Computed values

PBEsol run on tetragonal Fr2AsOF5 (No. 107) finished: lowest optical-branch frequency at the BZ center (negative for an imaginary mode) = 42.57 cm^-1
PET-MAD-S 1.6 (machine-learned potential) run on cubic MgScRhPd (No. 216) finished: lowest optical-branch frequency at the BZ center (negative for an imaginary mode) = 141.1 cm^-1
PBEsol run on monoclinic La6P5S (No. 12) finished: lowest optical-branch frequency at the BZ center (negative for an imaginary mode) = 101.3 cm^-1
PET-OMat-S (machine-learned potential) run on MgZr2In (I4/mmm) finished: lowest optical-branch frequency at the BZ center (negative for an imaginary mode) = 121.6 cm^-1
MACE-MPA-0 (machine-learned potential) run on orthorhombic V4WRu (No. 65) finished: lowest optical-branch frequency at the BZ center (negative for an imaginary mode) = 160.9 cm^-1
PBEsol run on cubic VIrCuGa (No. 216) finished: lowest optical-branch frequency at the BZ center (negative for an imaginary mode) = 108.9 cm^-1
SevenNet-0+D3(BJ) (machine-learned potential) run on rhombohedral Cu2TeCl6 (No. 148) finished: lowest optical-branch frequency at the BZ center (negative for an imaginary mode) = 38.88 cm^-1
EAM (force field) run on hexagonal Ta2Ni3Al (No. 194) finished: lowest optical-branch frequency at the BZ center (negative for an imaginary mode) = 45.45 cm^-1
LDA run on monoclinic ordered BiSbS0.5Te2.5 (No. 8) finished: lowest optical-branch frequency at the BZ center (negative for an imaginary mode) = 36.65 cm^-1
PBEsol run on tetragonal ScPd7As2 (No. 139) finished: lowest optical-branch frequency at the BZ center (negative for an imaginary mode) = 73.98 cm^-1
PBEsol run on tetragonal Nb4RhPt3 (No. 123) finished: lowest optical-branch frequency at the BZ center (negative for an imaginary mode) = 61.42 cm^-1
PBEsol run on monoclinic BaPt2InSn (No. 11) finished: lowest optical-branch frequency at the BZ center (negative for an imaginary mode) = 39.50 cm^-1